DFT results

hydroxylated α-Al2O3(0001) termination with 15.3 μ-OH/nm², F atom (in F5Mo; bonded to Mo) of the adsorbed product of the step O-H* + MoF6 → O-MoF5* + HF, adsorbed at a surface density of 0.73 × 10¹⁴ per cm²
functional: r2SCAN ΔSCF on r2SCAN+rVV10 geometries
remark: not checked against measurements; the product may have lower forms
initial-state part of the F 1s shift (relative to F bonded to Mo in gaseous MoF6): -3.25 eV

gaseous FeBr(CO)3, name: bromotricarbonyliron
functional: ωB97M-V without VV10//ωB97X-D3(BJ)
remark: a ground state's spin is unsure
dipole moment: 3.17 D

N on O's site in amorphous In-Ga-Zn oxide (In:Ga:Zn = 2:3:1), at an O site originally bonded to Ga at 1.83 Å, In at 2.01 Å, In at 2.33 Å
functional: HSE06 hybrid DFT
remark: a learned potential made the glass; not checked against measurements, and a related check on crystals missed; a single hole may be bound too weakly; one site in one model
transition level below conduction band (+1/0): 1.29 eV
transition level below conduction band (0/-1): 1.00 eV
transition level above valence band (+1/0): 1.54 eV
transition level above valence band (0/-1): 1.83 eV

baddeleyite-type hafnium(IV) oxide, Mo(Hf), μ_tot(q = 0) = 2 μB, μ_tot(q = -1) = 3 μB
functional: HISS
remark: the host also self-traps holes; such barriers missed their lab check, and real ones can be far lower
Marcus capture barrier (hole capture at charge -1): 1.47 eV

pair of neutral Ca and Ir atoms in vacuum, lowest electronic state found, relative to the separated-atom limit
functional: scalar-relativistic ωB97M-V
remark: not checked against measurements
interaction energy (0.3 Å apart): 8766.7 eV
interaction energy (0.35 Å apart): 5875.7 eV
interaction energy (0.4 Å apart): 4042.8 eV
interaction energy (0.45 Å apart): 2843.1 eV
interaction energy (0.5 Å apart): 2049.9 eV
interaction energy (0.6 Å apart): 1137.5 eV

a-InGaZnO4 cooled at a rate of 3 × 10¹² K/s, O atom (bonded to 1 Ga and 2 Zn; 2.74 Å from the defect) at an O vacancy holding one H (charge +1; as H on metal; the missing O was bonded to 2 Ga and 1 Zn; nearest metals Ga at 1.8 Å, Ga at 2.0 Å, Zn at 2.7 Å, Zn at 2.9 Å and Zn at 3.2 Å)
functional: LAK on r2SCAN geometries
remark: such values missed their lab check; a learned potential made the glass
quadrupole coupling C_Q of ¹⁷O: 5.01 MHz

Al,Sc-codoped polar orthorhombic (Pca2_1) Hf0.5Zr0.5O2 with Al on 6.25% and Sc on 6.25% of the cation sites and compensating vacancies on 3.12% of the O sites, zero pressure, single Hf14Zr14Al2Sc2O62 SQS realization, uniform (no nucleation or domain walls) switching through the tetragonal phase
functional: r2SCAN+rVV10
remark: this method missed its lab check; a more distorted form of the stress-free polar phase is lower; probably an upper bound; real films switch at far lower fields
intrinsic coercive field from the path's steepest slope (forward): 14.7 MV/cm
intrinsic coercive field from the path's steepest slope (backward): 10.3 MV/cm

amorphous Si3N4 film surface with NH2 and NH site densities of 4.3 and 4.3 nm⁻², respectively, tricarbonyl(1,3-cyclohexadiene)ruthenium adsorbed on a full inhibitor layer of acetylacetone (enol) (bound by Hacac + NH2* → C5H7O2* + NH3; 3.4 per nm²), slab cell with a surface area of 1.16 nm²
functional: transition-state theory on rev-vdW-DF2//r2SCAN+rVV10
remark: not checked against measurements; one patch of a glass that a learned potential made; the slab has a lower form; with estimated vibrations
log10 of the rate constant of molecular desorption in s⁻¹ (150 °C): 12.8

adsorbed SiCl4 on bare Co(0001), coverage 1.19 per nm², reacted: split into SiCl2 (on Co) and 2 × Cl (on Co), 2 Si-Cl bonds opened
functional: rev-vdW-DF2
remark: the same calculation in r2SCAN+rVV10 missed its lab check; other products may be lower
reactive adsorption energy from the gas (negative if exothermic): -2.56 eV

SrSi2 (P4332), r2SCAN structure
functional: r2SCAN + Boltzmann transport with a constant relaxation time
remark: this method missed its lab check on Hall coefficients for a constant mean free path; its Fermi surface is small, so slight doping could change this greatly; it has a gap, or nearly one, in some functional, so may be no metal
ordinary weak-field Hall coefficient at 295 K (negative if electron-like): 542 ×10⁻¹⁰ m³/C

hydrogenated amorphous silicon carbide (SiC:H) with 42% H (modelled as Si40C44H60), reaction Si-Si + H2 → Si-H + H-Si of one molecule with one Si-Si bond, at one 2.4 Å bond picked as typical, with the attacked Si bonded to 3 C and 1 Si, and the leaving Si to 1 H, 1 C and 2 Si at angles of 106°, 107° and 115° to the bond
functional: transition-state theory on r2SCAN+rVV10
remark: not checked against measurements; the glass is a bond-switching model; other bonds change too; the highest of 2 saddles; a higher saddle may lie on the way; no tunnelling or back reaction
log10 of the prefactor in s⁻¹ (including the zero-point term, 900 °C): 10.2

In(CH3)Cl2···Al(CH3)2Cl product complex formed by gas-phase ligand exchange between InCl3 and Al(CH3)3, singlet state
functional: ωB97M-V//ωB97X-D3(BJ)
remark: not checked against measurements
enthalpy at 298 K relative to the separated reactants: -197.1 kJ/mol

2L MoS2 (parallel, AbA/AbA), P = 1 GPa along the layer normal, ABC notation starting at the bottom, uppercase for anion sites
functional: HSE06-D3(BJ) on r2SCAN+rVV10 geometries
remark: not checked against measurements; sensitive to the layer spacing, which this method didn't relax
energy (enthalpy) relative to AbA BcB stacking: 149.77 meV per unit cell

monoclinic gallium sesquioxide, N(i), charge +1, spin 1, about Cs symmetry, nucleus: Ga with 4 O at 1.79 to 2.01 Å, 2.69 Å from the atom with the most spin
functional: r2SCAN on HSE06 geometries
remark: the isotropic part lacks core polarization; in a test radical the isotropic part was over 25% off the all-electron value
isotropic ⁶⁹Ga hyperfine coupling a: 34.8 MHz
axial ⁶⁹Ga hyperfine coupling b (A∥ = a + 2b): 5.52 MHz

gas-phase dissociative ionization e⁻ + InBr3(NHMe2) → InBr2(NHMe2)⁺ + Br + 2 e⁻
functional: ωB97M-V//ωB97X-D3(BJ)
remark: not checked against measurements
thermochemical threshold energy at 0 K: 10.07 eV

O(2×2)/Ru(0001) surface with hcp-site O at 1/4 ML coverage, C atom (bonded to H, O and 2 C) of intact adsorbed AlMe2(OiPr), adsorbed at a surface density of 0.99 × 10¹⁴ per cm²
functional: PBEsol ΔSCF on r2SCAN+rVV10 geometries
remark: not checked against measurements
core-level C 1s binding-energy shift (relative to C bonded to H, O and 2 C in gaseous AlMe2(OiPr), after adding the adsorbate-free surface's work function): -1.15 eV

SiCl2F2* -> SiClF2* + Cl* on RhSi(011) with the MnP structure, Si-terminated, in the b < a < c setting
functional: RPBE//rev-vdW-DF2
remark: not checked against measurements
reaction energy (each species adsorbed separately): -1.04 eV

O-vacancy defect in a-In-Ga-Zn-O of metal composition In:Ga:Zn = 2:1:3 (atomic), independent structural model 2 with 162 atoms
functional: r2SCAN + transition-state theory
remark: a learned potential made the glass; not checked against measurements; corrected for the glass's own relaxation
log10 of the defect's diffusivity in cm²/s (at 300 °C, Fermi level at the conduction band minimum, with trapping at charge 0): -7.7

scandium-doped wurtzite GaN (41.7% of cation sites) with dopants filling consecutive basal planes in turn, relaxed lattice, Ga28Sc20N48 simulation cell
functional: GGA-PBEsol
remark: not checked against measurements
longitudinal sound speed along c at open circuit: 7.33 km/s

gas-phase reaction WCl5 + SiF(OSiH3)3 → WCl4F + SiCl(OSiH3)3, second reactant: a molecular model of a fluoride; surface modeled: silica
functional: PBE0-D3(BJ)//ωB97X-D3(BJ)
remark: not checked against measurements; strong spin-orbit coupling is left out
activation enthalpy at 298 K (from separated reactants, doublet path): 70.4 kJ/mol

orthorhombic Sc3RuC4 (Immm), r2SCAN-optimized geometry with lattice parameters a < b < c
functional: LAK
remark: the lattice has imaginary phonons at 295 K in one or more functionals
mean Fermi velocity: 3.91 ×10⁵ m/s

a free-standing (011) film of 8 cation layers cut from polar orthorhombic (Pca21) Hf0.5Zr0.5O2, polar axis c, Hf and Zr in alternate planes, with 1 HCl taken up on each face per 37 Å² cell
functional: one-shot HSE06 on r2SCAN+rVV10 orbitals and geometries
remark: not checked against measurements; includes the effect of the field from its faces' net charge; it may have no barrier to the lower form; rough, as the bare film leaves this phase; only metastable
energy change from the bare film (per HCl taken up, negative if favorable): -1.130 eV

surface reaction PF2* → PF* + F* on the Ni-terminated δ-Ni2Si(100) surface (axes b < a < c)
functional: harmonic transition-state theory on rev-vdW-DF2
remark: this method missed its lab check on barriers
log10 of the forward rate constant in s⁻¹ (200 °C): 3.1
log10 of the forward rate constant in s⁻¹ (300 °C): 4.8
log10 of the forward rate constant in s⁻¹ (400 °C): 6.0
log10 of the backward rate constant in s⁻¹ (300 °C, per site at unit coverages): 2.7

Mo adatom on Au(111)
functional: RPBE
remark: the same calculation in r2SCAN+rVV10 missed its lab check on barriers
hopping diffusion barrier in the easiest direction: 0.044 eV
barrier for exchange with a surface atom: 0.320 eV